formula, functional, remark, activation barrier from reactants adsorbed at infinite separation [eV]
cyclo[C(CH3)CCCHCH(O)]* + O* → cyclo[C(CH2)CCCHCH(O)]* + OH* on Ir(100), r2SCAN+rVV10//rev-vdW-DF2, the same calculation in rev-vdW-DF2 missed its lab check, 1.07